Relaxed structures from a DFT study of Al on Si's site at the Si core of the 90° Shockley partial in SiC (F-43m)

They can include metastable forms and reference structures, such as a clean host or a free molecule. Learned potentials proposed many of the starting structures, and made any amorphous part.

The defect in the dipole's cell (AlC288Si287, charge +3), relaxed in r2SCAN:
576
Lattice="15.0888 -15.1411 0.0158 16.9147 15.1411 -0.0209 0 0 12.3218" pbc="T T T"
C 15.717 -12.928 0.014
Si 17.456 -12.279 0.019
C 12.057 -10.423 0.013
C 17.396 -10.395 0.013
Si 13.836 -9.785 0.012
Si 19.141 -9.729 0.01
C 8.444 -7.892 0.02
C 13.824 -7.888 0.006
Si 10.242 -7.261 0.009
C 20.927 -5.37 0.003
Si 22.702 -4.779 0.019
Si 6.613 -4.705 0.017
C 22.755 -2.897 0.019
C 27.854 -2.917 0.006
C 6.56 -2.796 0.014
Si 2.894 -2.198 0.017
C 2.657 -0.307 0.036
Si 0.827 0.323 0.006
Si 6.084 0.402 0.023
C 27.272 2.152 0.006
C 5.874 2.274 -0.004
Si 29.047 2.822 -0.004
C 18.146 4.734 -0.005
C 23.547 4.677 0.028
C 12.843 4.751 -0.004
Si 25.351 5.318 0.006
Si 14.622 5.376 -0.005
Si 19.949 5.354 0.002
C 9.341 7.248 -0.005
C 14.631 7.249 0.001
C 19.968 7.253 0.001
Si 11.105 7.859 0.016
Si 16.402 7.887 -0.003
Si 21.759 7.882 0.008
C 11.086 9.717 0.044
C 16.37 9.773 -0.006
C 21.743 9.792 -0.001
Si 12.833 10.357 0.003
Si 18.136 10.408 -0.006
C 18.05 12.3 -0.012
Si 14.48 12.906 -0.017
Si 23.544 2.751 0.063
Si 24.528 -2.322 0.167
C 25.061 -0.501 0.605
C 26.596 -0.496 1.315
C 13.06 -12.94 1.549
C 20.03 -10.357 1.539
C 16.491 -7.884 1.545
C 21.773 -7.866 1.54
Si 12.93 -7.268 1.547
Si 23.545 -7.281 1.548
Si 18.259 -7.244 1.544
C 12.967 -5.362 1.541
C 18.291 -5.364 1.539
Si 9.366 -4.693 1.522
Si 14.773 -4.74 1.538
Si 20.066 -4.745 1.542
C 20.147 -2.863 1.533
C 9.407 -2.755 1.477
C 14.875 -2.842 1.532
Si 21.926 -2.269 1.548
Si 11.292 -2.198 1.505
Si 16.697 -2.209 1.527
C 22.168 -0.38 1.483
C 11.59 -0.294 1.508
C 16.925 -0.32 1.509
Si 13.465 0.349 1.516
Si 18.76 0.313 1.487
Si 30.185 0.309 1.513
Al 8.444 0.499 1.49
C 3.267 2.234 1.542
C 13.614 2.221 1.526
C 18.95 2.2 1.52
C 8.409 2.399 1.523
Si 20.793 2.804 1.528
Si 4.976 2.923 1.533
Si 10.159 2.94 1.546
Si 15.417 2.856 1.527
C 15.483 4.735 1.534
C 20.841 4.707 1.54
C 26.244 4.658 1.54
C 10.214 4.785 1.533
Si 6.688 5.428 1.518
Si 11.979 5.386 1.541
Si 17.272 5.371 1.535
C 17.29 7.259 1.538
Si 13.749 7.876 1.543
Si 19.074 7.89 1.539
C 13.72 9.749 1.546
C 19.051 9.789 1.536
Si 15.47 10.396 1.535
Si 20.832 10.427 1.539
C 15.384 12.28 1.524
Si 17.123 12.928 1.526
C 16.913 14.82 1.522
Si 14.816 -12.298 1.554
C 14.741 -10.409 1.551
Si 11.132 -9.818 1.554
Si 16.503 -9.77 1.551
C 11.132 -7.898 1.55
Si 7.545 -7.249 1.562
C 23.544 -5.439 1.555
C 7.553 -5.31 1.553
Si 25.296 -4.833 1.622
C 3.852 -2.808 1.561
Si 26.971 -2.33 1.553
Si 5.639 -2.157 1.577
C 5.405 -0.252 1.618
Si 3.497 0.357 1.569
Si 26.271 2.719 1.552
Si 22.653 5.321 1.567
C 11.988 7.242 1.552
C 22.667 7.246 1.55
C 25.268 -2.994 1.713
C 24.383 2.104 1.654
Si 23.921 0.231 1.865
C 19.538 -0.333 3.047
C 29.291 -0.34 3.012
Si 21.339 0.27 3.012
Si 27.408 0.261 2.962
C 15.723 -12.928 3.094
Si 17.462 -12.28 3.1
C 12.053 -10.43 3.091
C 17.396 -10.4 3.092
Si 13.833 -9.79 3.089
Si 19.143 -9.747 3.087
C 8.443 -7.895 3.099
C 13.824 -7.893 3.086
C 19.131 -7.88 3.084
Si 10.238 -7.254 3.088
Si 15.607 -7.26 3.084
Si 20.892 -7.259 3.083
C 15.645 -5.367 3.078
C 20.903 -5.407 3.082
C 10.26 -5.321 3.079
Si 22.671 -4.839 3.088
Si 6.658 -4.661 3.101
Si 12.08 -4.727 3.077
Si 17.432 -4.734 3.077
C 22.677 -3.016 3.084
C 27.857 -2.904 3.1
C 12.155 -2.813 3.067
C 17.531 -2.846 3.07
C 6.665 -2.682 3.107
Si 2.887 -2.201 3.094
Si 14.016 -2.213 3.067
Si 19.326 -2.22 3.07
Si 8.605 -2.15 3.073
C 2.667 -0.305 3.097
C 9.123 -0.341 3.088
C 14.251 -0.319 3.058
Si 0.839 0.324 3.076
Si 16.098 0.327 3.054
Si 10.831 0.357 3.078
C 10.998 2.233 3.064
C 16.265 2.21 3.064
C 21.652 2.156 3.091
C 27.247 2.158 3.064
C 5.817 2.366 3.091
Si 18.082 2.843 3.063
Si 29.035 2.811 3.062
Si 12.775 2.866 3.068
Si 7.553 3.007 3.05
C 12.838 4.735 3.077
C 18.15 4.734 3.072
C 23.544 4.676 3.128
C 7.566 4.841 3.067
Si 25.352 5.315 3.088
Si 9.334 5.416 3.071
Si 14.616 5.369 3.075
Si 19.954 5.356 3.079
C 14.629 7.244 3.081
C 9.339 7.259 3.079
C 19.976 7.262 3.079
Si 11.109 7.855 3.097
Si 16.399 7.885 3.078
Si 21.773 7.895 3.086
C 11.095 9.702 3.126
C 16.368 9.771 3.075
C 21.77 9.824 3.08
Si 12.833 10.361 3.091
Si 18.134 10.406 3.074
C 18.046 12.298 3.067
Si 14.474 12.915 3.056
Si 6.03 0.531 3.234
Si 23.533 2.752 3.184
Si 24.36 -2.346 3.264
C 23.844 -0.513 3.728
Si 8.145 0.538 4.343
C 22.302 -0.5 4.399
C 26.74 -0.383 4.546
C 13.044 -12.944 4.624
Si 14.809 -12.303 4.631
C 14.736 -10.413 4.631
C 20.025 -10.348 4.641
Si 11.151 -9.795 4.632
Si 16.5 -9.772 4.63
C 11.142 -7.886 4.626
C 16.488 -7.887 4.625
C 21.774 -7.861 4.629
Si 7.545 -7.251 4.641
Si 12.935 -7.262 4.623
Si 23.545 -7.272 4.636
Si 18.255 -7.248 4.623
C 12.971 -5.358 4.615
C 18.286 -5.371 4.619
C 23.547 -5.423 4.642
C 7.556 -5.314 4.64
Si 20.06 -4.758 4.619
Si 9.371 -4.705 4.638
Si 14.775 -4.739 4.615
C 20.134 -2.887 4.614
C 3.832 -2.828 4.631
C 14.875 -2.841 4.606
Si 21.908 -2.325 4.606
Si 26.966 -2.273 4.63
Si 5.602 -2.165 4.638
Si 11.301 -2.201 4.631
Si 16.695 -2.207 4.607
C 11.619 -0.3 4.62
C 16.912 -0.318 4.599
Si 13.48 0.344 4.609
Si 18.735 0.318 4.59
Si 30.161 0.306 4.571
C 3.258 2.232 4.633
C 13.62 2.219 4.608
C 18.936 2.205 4.608
C 8.419 2.348 4.58
Si 20.772 2.818 4.615
Si 26.341 2.799 4.637
Si 4.963 2.935 4.631
Si 10.168 2.926 4.581
Si 15.422 2.855 4.606
C 15.484 4.734 4.614
C 20.834 4.718 4.624
C 26.28 4.703 4.623
C 10.209 4.773 4.607
Si 22.646 5.332 4.648
Si 6.685 5.432 4.609
Si 11.977 5.381 4.615
Si 17.274 5.368 4.614
C 11.986 7.237 4.634
C 17.289 7.256 4.617
C 22.664 7.253 4.632
Si 13.749 7.871 4.622
Si 19.073 7.885 4.619
C 13.722 9.741 4.625
C 19.046 9.781 4.615
Si 15.469 10.396 4.614
Si 20.824 10.417 4.617
C 15.382 12.285 4.602
Si 17.122 12.929 4.604
C 16.907 14.822 4.586
Si 25.305 -4.822 4.68
C 25.282 -2.973 4.737
C 9.419 -2.777 4.651
C 5.23 -0.284 4.703
Si 3.44 0.346 4.66
C 24.557 2.138 4.74
Si 24.992 0.256 4.951
Si 21.512 0.261 6.041
C 12.192 -2.836 6.149
C 17.533 -2.842 6.149
Si 8.371 -2.178 6.138
Si 14.034 -2.215 6.149
Si 19.336 -2.217 6.144
C 8.018 -0.265 6.093
C 14.278 -0.319 6.143
C 19.622 -0.335 6.091
C 29.373 -0.343 6.128
Si 16.095 0.325 6.14
Si 27.573 0.259 6.081
Si 11.096 0.503 6.138
C 16.264 2.21 6.148
C 21.684 2.157 6.132
C 11.007 2.302 6.144
Si 18.078 2.846 6.147
Si 12.816 2.9 6.147
Si 7.567 2.968 6.12
C 7.571 4.806 6.144
Si 9.336 5.4 6.146
C 18.046 12.298 6.149
Si 14.479 12.905 6.143
C 15.713 -12.928 6.175
Si 17.451 -12.278 6.18
C 12.056 -10.424 6.173
C 17.393 -10.394 6.173
Si 13.836 -9.786 6.172
Si 19.137 -9.727 6.17
C 8.444 -7.894 6.181
C 13.824 -7.889 6.166
C 19.134 -7.859 6.166
Si 10.244 -7.266 6.17
Si 15.607 -7.258 6.165
Si 20.9 -7.235 6.165
C 10.278 -5.351 6.163
C 15.644 -5.365 6.158
C 20.926 -5.369 6.165
Si 22.701 -4.778 6.18
Si 6.614 -4.705 6.177
Si 12.093 -4.741 6.158
Si 17.432 -4.733 6.157
C 22.755 -2.896 6.18
C 27.853 -2.918 6.166
C 6.561 -2.789 6.177
Si 2.887 -2.2 6.177
C 2.638 -0.309 6.196
Si 0.817 0.322 6.166
Si 6.033 0.411 6.204
C 27.271 2.152 6.166
C 5.867 2.277 6.163
Si 23.544 2.751 6.224
Si 29.046 2.821 6.156
C 18.147 4.734 6.156
C 23.547 4.677 6.189
C 12.844 4.752 6.157
Si 25.352 5.317 6.167
Si 14.624 5.377 6.156
Si 19.95 5.354 6.163
C 9.339 7.245 6.157
C 14.631 7.249 6.162
C 19.968 7.254 6.162
Si 11.104 7.858 6.176
Si 16.401 7.887 6.157
Si 21.76 7.882 6.169
C 11.085 9.715 6.205
C 16.369 9.772 6.155
C 21.743 9.793 6.161
Si 12.832 10.356 6.163
Si 18.134 10.406 6.155
Si 24.528 -2.322 6.328
C 25.061 -0.501 6.765
C 26.596 -0.496 7.476
C 9.418 -2.765 7.641
C 22.168 -0.38 7.644
Si 18.762 0.314 7.649
C 13.058 -12.941 7.71
Si 14.814 -12.298 7.715
C 14.739 -10.409 7.713
C 20.025 -10.352 7.7
Si 11.132 -9.82 7.716
Si 16.501 -9.769 7.712
C 11.134 -7.902 7.712
C 16.49 -7.883 7.706
C 21.772 -7.866 7.701
Si 7.545 -7.251 7.722
Si 12.931 -7.27 7.708
Si 23.544 -7.282 7.709
Si 18.257 -7.243 7.705
C 12.97 -5.364 7.702
C 18.29 -5.363 7.7
C 23.544 -5.44 7.716
C 7.555 -5.31 7.713
Si 9.372 -4.703 7.683
Si 14.775 -4.741 7.699
Si 20.066 -4.744 7.703
C 20.146 -2.862 7.694
C 3.845 -2.811 7.722
C 14.878 -2.843 7.693
Si 21.925 -2.268 7.709
Si 26.971 -2.33 7.714
Si 5.625 -2.155 7.735
Si 11.306 -2.202 7.665
Si 16.699 -2.208 7.689
C 11.621 -0.298 7.668
C 16.928 -0.32 7.671
Si 13.486 0.348 7.675
Si 30.182 0.308 7.675
Si 3.471 0.355 7.729
Si 8.44 0.536 7.659
C 3.26 2.234 7.702
C 13.621 2.221 7.686
C 18.951 2.2 7.681
C 8.406 2.337 7.68
Si 26.271 2.718 7.713
Si 20.793 2.804 7.689
Si 4.963 2.931 7.695
Si 10.182 2.934 7.704
Si 15.423 2.857 7.688
C 15.485 4.736 7.695
C 20.842 4.708 7.701
C 26.244 4.657 7.701
C 10.204 4.774 7.694
Si 22.653 5.32 7.728
Si 6.683 5.429 7.679
Si 11.979 5.381 7.701
Si 17.274 5.371 7.696
C 11.984 7.237 7.712
C 22.668 7.246 7.711
C 17.29 7.259 7.698
Si 13.747 7.873 7.704
Si 19.074 7.89 7.7
C 13.718 9.746 7.707
C 19.05 9.788 7.697
Si 15.468 10.394 7.696
Si 20.829 10.425 7.699
C 15.382 12.279 7.685
Si 17.12 12.928 7.687
C 16.907 14.819 7.684
Si 25.295 -4.834 7.783
C 5.349 -0.255 7.773
C 24.383 2.104 7.815
C 25.268 -2.994 7.874
Si 23.921 0.231 8.026
C 9.122 -0.303 9.139
Si 27.408 0.261 9.124
C 13.824 -7.893 9.248
C 19.129 -7.879 9.245
Si 10.24 -7.257 9.249
Si 15.607 -7.26 9.246
Si 20.89 -7.257 9.243
C 15.645 -5.367 9.24
C 20.902 -5.406 9.243
C 10.264 -5.326 9.238
Si 22.67 -4.838 9.249
Si 12.084 -4.73 9.237
Si 17.432 -4.734 9.239
C 22.677 -3.015 9.245
C 12.162 -2.815 9.228
C 17.531 -2.846 9.232
Si 8.6 -2.156 9.216
Si 14.021 -2.214 9.229
Si 19.326 -2.22 9.231
C 14.257 -0.319 9.223
C 19.538 -0.333 9.209
C 29.29 -0.34 9.174
Si 0.834 0.324 9.24
Si 16.101 0.327 9.217
Si 21.339 0.27 9.174
Si 10.862 0.365 9.219
C 11.004 2.235 9.222
C 16.266 2.211 9.226
C 27.247 2.158 9.226
C 5.81 2.371 9.244
Si 18.083 2.843 9.225
Si 29.035 2.811 9.224
Si 12.783 2.868 9.229
Si 7.54 3.008 9.228
C 12.838 4.735 9.237
C 18.151 4.734 9.233
C 7.567 4.835 9.218
Si 25.352 5.314 9.249
Si 9.334 5.414 9.234
Si 14.617 5.369 9.236
Si 19.955 5.356 9.24
C 14.628 7.244 9.241
C 9.338 7.257 9.239
C 19.977 7.263 9.24
Si 16.399 7.884 9.238
Si 21.773 7.896 9.247
C 16.367 9.77 9.236
C 21.77 9.826 9.24
Si 18.133 10.406 9.235
C 18.044 12.297 9.228
Si 14.474 12.914 9.217
C 15.72 -12.928 9.256
Si 17.459 -12.279 9.262
C 12.053 -10.431 9.253
C 17.395 -10.399 9.253
Si 13.833 -9.79 9.251
Si 19.14 -9.745 9.25
C 8.443 -7.895 9.26
Si 6.659 -4.662 9.259
C 27.856 -2.904 9.261
C 6.666 -2.674 9.26
Si 2.883 -2.2 9.256
C 2.656 -0.305 9.262
C 21.652 2.156 9.253
Si 23.533 2.752 9.345
C 23.544 4.676 9.289
Si 11.108 7.854 9.259
C 11.095 9.7 9.287
Si 12.832 10.36 9.253
Si 24.36 -2.346 9.425
Si 6.02 0.534 9.352
C 23.844 -0.513 9.889
Si 8.153 0.537 10.466
C 22.302 -0.5 10.56
C 26.74 -0.383 10.708
Si 30.162 0.306 10.734
C 8.415 2.347 10.73
Si 10.165 2.925 10.743
C 13.044 -12.944 10.786
Si 14.809 -12.303 10.793
C 14.736 -10.413 10.793
C 20.026 -10.349 10.8
Si 11.151 -9.795 10.794
Si 16.5 -9.772 10.793
C 11.142 -7.885 10.789
C 16.488 -7.887 10.787
C 21.774 -7.86 10.785
Si 12.935 -7.262 10.785
Si 23.546 -7.272 10.797
Si 7.545 -7.25 10.801
Si 18.256 -7.248 10.785
C 12.971 -5.358 10.777
C 18.286 -5.371 10.781
C 23.547 -5.423 10.802
C 7.557 -5.311 10.799
Si 20.06 -4.758 10.781
Si 25.305 -4.822 10.841
Si 9.373 -4.701 10.791
Si 14.775 -4.739 10.778
C 20.134 -2.887 10.775
C 3.835 -2.825 10.79
C 9.425 -2.766 10.791
C 14.875 -2.841 10.769
Si 21.908 -2.325 10.767
Si 26.966 -2.273 10.791
Si 5.606 -2.159 10.798
Si 11.304 -2.203 10.788
Si 16.695 -2.208 10.77
C 5.244 -0.277 10.848
C 11.603 -0.301 10.774
C 16.911 -0.318 10.763
Si 3.449 0.348 10.815
Si 13.473 0.344 10.769
Si 18.734 0.318 10.752
C 3.26 2.233 10.792
C 13.617 2.219 10.77
C 18.936 2.205 10.77
Si 20.772 2.818 10.777
Si 26.341 2.799 10.798
Si 4.965 2.933 10.796
Si 15.421 2.855 10.768
C 15.484 4.734 10.775
C 20.834 4.718 10.785
C 26.28 4.703 10.784
C 10.207 4.772 10.766
Si 22.646 5.333 10.809
Si 6.685 5.433 10.77
Si 11.976 5.38 10.778
Si 17.274 5.368 10.775
C 11.986 7.236 10.795
C 17.289 7.256 10.778
C 22.665 7.254 10.792
Si 13.749 7.871 10.783
Si 19.073 7.886 10.78
C 13.722 9.741 10.786
C 19.048 9.782 10.775
Si 15.469 10.396 10.775
Si 20.826 10.419 10.778
C 15.382 12.285 10.764
Si 17.122 12.93 10.766
C 16.908 14.822 10.751
C 25.282 -2.973 10.898
C 24.557 2.138 10.901
Si 24.992 0.256 11.113
C 8.015 -0.297 12.114
Si 21.512 0.261 12.202
Si 27.573 0.259 12.242
C 19.136 -7.861 12.327
Si 15.607 -7.258 12.326
Si 20.902 -7.237 12.326
C 15.644 -5.365 12.32
C 10.274 -5.343 12.321
Si 12.091 -4.737 12.319
Si 17.432 -4.733 12.319
C 12.187 -2.832 12.311
C 17.533 -2.843 12.311
Si 8.365 -2.167 12.27
Si 14.029 -2.214 12.311
Si 19.336 -2.218 12.306
C 14.265 -0.319 12.306
C 19.622 -0.336 12.253
C 29.373 -0.343 12.29
Si 16.088 0.325 12.302
Si 11.055 0.499 12.294
C 16.261 2.21 12.309
C 21.684 2.157 12.294
C 10.999 2.3 12.304
Si 18.076 2.845 12.309
Si 12.807 2.897 12.309
Si 7.577 2.971 12.3
C 7.57 4.815 12.296
Si 9.336 5.402 12.311
